DFT-PBEsol run on rhombohedral TaNb2MoCo8 (R3m), +2% biaxial strain in (0001), no Poisson relaxation finished: average nearest-neighbor distance = 2.458 Å, minimum first-shell distance around Nb = 2.658 Å, longest Nb–X distance (X = first-shell neighbor) = 2.994 Å